Calculated properties

RPBE//rev-vdW-DF2 predicts that CH$_{3}$C(CH)NH$_{2}$(a) → CH$_{3}$C(C)NH$_{2}$(a) + H(a) on the Co(0001) facet has a forward activation barrier from the adsorbed reactant of 0.54 eV. LAK ΔSCF on r2SCAN geometries gives an O atom (neighbours Ga at 1.82 Å (which has 5 O), Zn at 1.89 Å (4 O), Zn at 1.99 Å (3 O); 2.48 Å from the defect) at an O vacancy (charge 0; the missing O was bonded to 2 Ga and 2 Zn; nearest metals Zn at 1.6 Å, Ga at 1.6 Å, Zn at 2.2 Å, Ga at 2.3 Å and Ga at 3.2 Å) in gallium zinc oxide (amorphous, 5 Ga per 1 Zn) (remark: not checked against measurements; a learned potential made the glass) a ΔBE(O 1s) relative to the O mean in the defect-free film of -1.39 eV. transition-state theory on HSE06-D3(BJ)//r2SCAN+rVV10 predicts that MoO2Cl2 adsorbed on a full inhibitor layer of benzenethiol (bound by PhSH + NH2* → C6H5S* + NH3; 3.4 per nm²) on a-Si$_{3}$N$_{4}$ slab terminated by NH$_{2}$ (4.3 nm⁻²) and NH (4.3 nm⁻²) (lateral cell area 1.16 nm², under 10 Pa of gas) (remark: not checked against measurements; one patch of a glass that a learned potential made; the slab has a lower form; with estimated vibrations) has a log10 of the equilibrium site occupancy (fraction of sites) by the intact molecule at 400 °C, neglecting reactions of -7.5. RPA@PBEsol//r2SCAN+rVV10 gives H$_{2}$S on NH$_{2}$/H-terminated Si(100)-(2×1), one of each per dimer, with the NH$_{2}$ groups all on one side of the dimer row (intact molecule, surface coverage 0.85 nm^-2) (remark: not checked against measurements) an adsorption energy, defined as E(adsorbate/surface) − E(surface) − E(free adsorbate) of -0.22 eV. r2SCAN+rVV10 predicts that HfO$_{2}$ with the monoclinic P21/c structure, Sc acceptors on 12.5% of the cation sublattice, O-site vacancies (3.12%) providing charge compensation (in-plane cell vectors of the polar phase's (111) plane scaled by +2% biaxial strain, own orientation of lowest energy, one special quasi-random Hf$_{28}$Sc$_{4}$O$_{62}$ cell) has a mean Born charge of scandium of 3.87 e, a mean Born charge of hafnium of 5.10 e and a mean Born charge of oxygen of -2.55 e. rev-vdW-DF2 gives AlCl3 adsorbate on Al3Ta(110), Al-terminated a nearest surface Ta distance from adsorbate Al of 2.74 Å, a nearest-neighbor distance from adsorbate Al to surface Al of 2.96 Å, a nearest surface Al distance from adsorbate Cl of 2.39 Å and a longest intra-adsorbate Al-Cl bond length of 2.34 Å. r2SCAN meta-GGA gives $\mathrm{H_{i}}$ in 2H-MoS$_{2}$ (2H polytype, at the measured lattice, charge -1, Cs symmetry, local vibrational mode: the 2nd highest of 3, a bend or wag of H across its bond to S) a Δω$_{harm}$ (H→D at the defect) of -218.7 cm-1, a ratio of harmonic wavenumbers before and after replacing the H atom in the defect with deuterium of 1.394 and a harmonic frequency shift Δω for ³⁴S substituting for one ³²S at a distance of 1.43 Å from the defect's hydrogen of -0.5 cm-1. ωB97X-D3(BJ) gives gaseous Rh(C2H4)2⁺ (singlet, cation of: bis(ethylene)rhodium) (remark: a ground state's spin is unsure) a centre-to-ligand Rh–C distance of 2.064 Å and a C2H4-Rh-C2H4 angle of 99 degrees. r2SCAN meta-GGA predicts that Al_Mo at the (110) stacking fault in MoSi$_{2}$ in #139 (displacement vector 1/4[1$\bar{1}$1]) has a Bader charge of Al at the site nearest the fault plane of 2.26 e, a nearest-neighbor distance of Al on the site nearest the fault plane of 2.567 Å, an aluminum Bader net charge away from the fault (bulk-like site) of 2.09 e, a d$_{NN}$(Al) far from the fault of 2.631 Å and a relaxation volume far from the fault of 3.0 Å³. r2SCAN meta-GGA gives Co diffusion by exchange with a vacancy in Rh in #225 (substituting for Rh, as a complex with a vacant Rh site) (remark: this method missed its lab check on differences between solutes) an activation energy of diffusion with equilibrium vacancies of 3.46 eV and a diffusion activation energy at constant vacancy concentration of 1.62 eV. HISS predicts that an O vacancy near the interface of Hf0.5Zr0.5O2/SiO2 on Si(001) (0.8 Å into the amorphous SiO2 from interface 3, the second interface of SiO2 with Hf0.5Zr0.5O2, at a site bonded to 1 Hf + 1 Si + 1 Zr, Fermi level at the VBM of Si, against O2 molecules) (remark: one site in one model; not converged with the cell's size; not checked against measurements) has a formation energy, charge state +2 of 5.51 eV. HISS gives nitrogen substituting for oxygen in amorphous indium zinc oxide with In:Zn = 2:1 (at the oxygen site whose three bonds to indium measured 2.04, 2.05 and 2.11 Å before defect formation) (remark: a learned potential made the glass; not checked against measurements, and a related check on crystals missed; a single hole may be bound too weakly; one site in one model; includes a lasting rearrangement of the glass) a (0/1+) charge transition level below the CBM of 1.57 eV and a (0/1+) charge transition level above the VBM of 1.21 eV. rev-vdW-DF2//r2SCAN+rVV10 predicts that the clean Al(110) surface after uptake of 13.3 O atoms/nm² (surface unit cell of 0.90 nm²) (remark: a rebuilt layer, which a real surface needn't reach; r2SCAN+rVV10 missed its lab check on level shifts) has a work function of 4.51 eV and a change in work function from the unmodified surface of 0.25 eV. ωB97M-V/SMD//B3LYP-D4 with no outer waters predicts that the aqueous conversion of [Zn(C2H8N2)2(H2O)2]²⁺ (octahedral, singlet, ligand bound by 4 amine N) to [Zn(C2H8N2)2]²⁺ (tetrahedral, singlet, ligand bound by 4 amine N) (balanced by liquid water; ligand, in any protonation state: ethylenediamine) (remark: not checked against measurements) has a ΔG° at 25 °C of -8.8 kJ mol⁻¹. r2SCAN meta-GGA predicts that an O atom (bonded to 1 In, 1 Ga and 1 Zn; 2.85 Å from the defect) at an O vacancy holding one H (charge -1; as H on metal; the missing O was bonded to 2 In, 1 Ga and 1 Zn; nearest metals Ga at 2.0 Å, In at 2.2 Å, In at 2.2 Å, Zn at 2.3 Å and In at 3.4 Å) in amorphous indium gallium zinc oxide with an atomic ratio of In:Ga:Zn = 5:1:3 (remark: not checked against measurements; a learned potential made the glass; it may ionize in a larger cell; metals trap two of the electrons, and in HSE06 such forms are almost never as stable as charge +1; without the cell's charged background, about 0.2 eV higher per unit of positive charge; with the core hole its sign may differ) has an O 1s XPS binding energy shift (initial-state approximation) referenced to the mean of all O sites in the defect-free film of -0.45 eV and an initial-state O 1s core-level binding energy shift relative to the same atom in the defect-free structure of -0.47 eV. r2SCAN meta-GGA gives tin substituting for gallium near the interface of amorphous HfO$_{2}$ on amorphous InGaZnO$_{4}$ (within non-crystalline InGaZnO$_{4}$, 2.9 Å from interface no. 1) (remark: one site in one model; shallow levels aren't counted) a thermodynamically stable charge state for all Fermi levels in the gap of amorphous InGaZnO$_{4}$ of 1 e. ωB97M(2)//PBE0-D3(BJ) gives the gas-phase reaction BMe2(NHMe) → BMe2 + NHMe (remark: not checked against measurements) a bond dissociation enthalpy (BDE) at 298 K of 551.8 kJ mol⁻¹. r2SCAN meta-GGA gives O-vacancy defect near the interface of an amorphous HfO$_{2}$ film on amorphous In$_{3}$GaZn$_{2}$O$_{8}$ (0.5 Å into the amorphous In3GaZn2O8 from interface 1, total charge +1, reaction: H in the O vacancy → the vacancy + H on a nearby anion) (remark: one path at one site in one model; the products have a lower arrangement; only H's modes are counted; not checked against measurements) a zero-point energy of the transition state minus that of the reactant state, with hydrogen of -0.065 eV, a zero-point vibrational energy (ZPVE) correction to the forward barrier height, deuterium case of -0.046 eV, a zero-point vibrational energy correction to the reverse activation barrier, ordinary hydrogen (¹H) of -0.165 eV, a ZPVE correction to the reverse reaction barrier with D of -0.117 eV, a ZPE(final state) − ZPE(initial state), H isotope of 0.101 eV and a reaction ZPE change, products minus reactants, with D of 0.071 eV. r2SCAN+rVV10 gives the reaction Si-O + H2 → Si-H + H-O of one molecule with one Si-O bond in amorphous Si$_{2}$N$_{2}$O network (at one 1.68 Å bond picked for a low product, with the attacked Si bonded to 3 O and 1 N, and the leaving O to 2 Si at an angle of 89° to the bond, at the transition state) (remark: a learned potential made the glass) a Bader charge on the attacked Si atom of 3.15 e, a QTAIM charge of the leaving O atom of -1.55 e, a q$_{Bader}$(attacking H of the molecule) of -0.59 e and a net atomic charge of the transferred H from Bader analysis of 0.52 e. LAK on r2SCAN geometries gives an O atom (bonded to 2 Ga and 1 Zn; 3.34 Å from the defect) at an O vacancy (charge +2; the missing O was bonded to 1 In, 2 Ga and 1 Zn; nearest metals In at 2.4 Å, Ga at 2.5 Å, Zn at 2.5 Å, Ga at 2.7 Å and Ga at 3.3 Å) in underdense amorphous InGaZnO$_{4}$ of density 5.53 g/cm³ (remark: such values missed their lab check; a learned potential made the glass) a ¹⁷O QCC (C_Q) of 5.05 MHz. ωB97X-D3(BJ) gives gaseous InEt2(hmds)⁻ (doublet, anion of: (bis(trimethylsilyl)amido)diethylindium (INCA-1)) a zero point energy (ZPE) of 9.731 eV. rev-vdW-DF2 gives CH$_{3}$CO on the silicon-terminated IrSi(011) surface, Miller index referred to axes b < a < c a nearest surface Ir distance from adsorbate C of 1.97 Å, a nearest surface Si distance from adsorbate C of 2.38 Å, a nearest surface Si distance from adsorbate O of 1.80 Å, a longest intra-adsorbate C-H bond length of 1.10 Å, a r(C–C) within the adsorbate of 1.49 Å and an intra-adsorbate C–O bond length of 1.31 Å. r2SCAN on r2SCAN+rVV10 geometries predicts that a C atom (bonded to 3 H and N; C-N 1.45 Å) of gaseous N,N'-dimethyl-2,4-pentanediimine (enamine) (Hnacnac) (molecule in vacuo) has a Bader charge on C in the ground state of 0.38 e and a q$_{Bader}$(C) with the core hole (hole charge included) of -0.77 e. r2SCAN meta-GGA gives a lattice Si atom given an initial recoil energy in SiC in #186 (polytype 4H, site: one of the inequivalent positions, coordination: 4 C, cell: 192 atoms at 0 K, recoil direction: [0.83 -1 0.17 -0.06], angle to bonded-neighbor direction: 51°, impact parameter: 0.6 Å to C lying 3.6 Å ahead, recoil energy: 51.4 eV, one run) (remark: not checked against measurements) a stored defect energy after relaxation of 10.58 eV.